Calculated properties

amorphous SiO2 with a surface OH density of 4.1 nm⁻², band of the bend of CH bonded to two C and Hf (mixed with the C-C stretch of CH bonded to two C and Hf; the highest in wavenumber of 5 such; 2 modes per cell) at the reacting site before the step O-H* + O-Hf(C5H5)(NMe2)2* → (O)2Hf(C5H5)(NMe2)* + HNMe2 (earlier: HfCp(NMe2)3 binds at O-H and loses NMe2 as HNMe2), 1.5 nm² cell
functional: r2SCAN+rVV10
remark: not checked against measurements; one small patch, and a learned potential made the glass
infrared intensity (per cell, field normal to the surface): 2.1 km/mol